rVV10 run on Sn2PtS4Se2 (C2/m), -0.5% biaxial strain in the (100) plane (remark: without LO-TO splitting) finished: highest zone-center phonon frequency = 297 cm-1
DFT-r2SCAN run on Pb2Sb2O4IBr (Pm) finished: volume = 24 Å³/atom
DFT-r2SCAN run on HfO6Si2 (Cm) finished: lowest optical phonon at the zone centre (negative if imaginary) = 160.3 cm⁻¹, mean electronic relative permittivity = 3.718, long-wavelength refractive index (mean over directions) = 1.928
PET-MAD-S 1.6 (machine-learned potential) run on AlGaSb2 (R3m), 2 + 2 superlattice finished: mean lattice thermal conductivity at 300 K = 34.70 W/(m K), lattice thermal conductivity across the c axis at 300 K = 37.77 W/(m K), lattice thermal conductivity along the c axis at 300 K = 28.57 W/(m K), mean lattice thermal conductivity at 300 K with a single isotope of each element = 35.27 W/(m K)
DFT-r2SCAN run on YSc3O8 (Cm) finished: lattice constant a = 12.86 Å, lattice constant b = 3.461 Å, lattice constant c = 6.621 Å, density = 4.370 g/cm³, mean distance to the nearest neighbour = 1.902 Å, β of the conventional cell = 114.8 °
DFT-PBEsol run on Al5P4Sb (R3m) finished: formation energy = -0.4 eV/atom
DFT-r2SCAN run on Ba2NaOSb (P4/mmm) finished: formation energy = -1.7 eV/atom
optB88-vdW run on LiSnGaF6 (P312) (remark: doubtful: it includes the strain energy of another functional's geometry) finished: formation energy = -2.8 eV/atom
DFT-r2SCAN run on IrLiPbZr (F-43m) (remark: doubtful: two programs disagree under PBEsol) finished: mean electron effective mass = 0.84 m_e
optB88-vdW run on O8PtS2 (C2/m) finished: mean electron effective mass = 2.31 m_e
PBEsol+D3(BJ) run on AlCl5Cs2 (P4/mmm) finished: lowest optical phonon at the zone centre (negative if imaginary) = 55.95 cm⁻¹
B3LYP run on Y2CN2O2 (P-3m1), on the lattice of Lu2CN2O2 finished: calculated smallest direct gap = 5.726 eV
DFT-r2SCAN run on O8TaVY2 (I-4m2) finished: mean electron effective mass = 1.65 m_e
MS2 run on Ir2LaZr2 (I4/mmm), on the lattice of LaTa2Ir2 finished: calculated band gap = 0.0 eV
DFT-HSE06 run on GeLa2MoO8 (I-4), +2.4% biaxial strain in the (001) plane, other dimensions held finished: calculated band gap = 3.8 eV
DFT-r2SCAN run on RuZr3 (Immm) finished: volume = 20 Å³/atom
r²SCAN+rVV10 run on Nb2ZnC (P63/mmc) finished: volume = 14 Å³/atom
PBEsol+D3(BJ) run on CdSe2Sn (P4/mmm) (remark: without LO-TO splitting) finished: highest zone-center phonon frequency = 146 cm-1
DFT-PBEsol run on BGa3P3Sb (P3m1) finished: elastic Debye temperature = 344.7 K
GFN1-xTB (tight binding) run on Al3In2P5 (I-4m2), at 1 GPa finished: lowest optical phonon at the zone centre (negative if imaginary) = 48.59 cm⁻¹
DFT-r2SCAN run on CaFr2I6Zn (P-3m1) finished: lowest optical phonon at the zone centre (negative if imaginary) = 21.27 cm⁻¹, mean electronic relative permittivity = 3.592, long-wavelength refractive index (mean over directions) = 1.895, birefringence (extraordinary less ordinary index) = 0.023
DFT-r2SCAN run on Be3HgS4 (P-43m) finished: hole mass (harmonic mean over directions) = 0.534 m_e, highest zone-centre vibration of the computed cell = 550.8 cm⁻¹, energy of mixing from BeS and HgS in the F-43m structure = 108.3 meV/atom
GW (G0W0 from r²SCAN) run on SiC (silicon carbide) (P-6m2), -2% uniaxial strain along [0001] finished: calculated band gap = 2.5 eV; vs observed: unstrained SiC (3C): band gap 2.3 eV (indirect; same value listed for 0 K and room temperature)
DFT-PBEsol run on Hf4AlC2As (P-6m2) finished: elastic constant C33 = 272.4 GPa, elastic constant C44 = 122.6 GPa, Poisson's ratio (Hill average) = 0.235, longitudinal speed of sound in a polycrystal = 5.131 km/s, transverse speed of sound in a polycrystal = 3.021 km/s, elastic Debye temperature = 396.6 K